With r²SCAN+rVV10, we obtain for the reaction O-H* + HBpin → O-B(pin)* + H2 (HBpin = pinacolborane) on methylated amorphous SiO2 with 2.8 Si-CH3/nm² and 1.4 OH/nm² (model of SiOCH) (1.45 nm² of surface per supercell) (remark: one patch of a glass that a learned potential made; the slab may have a lower form) a length of the new B-O bond in the product of 1.36 Å.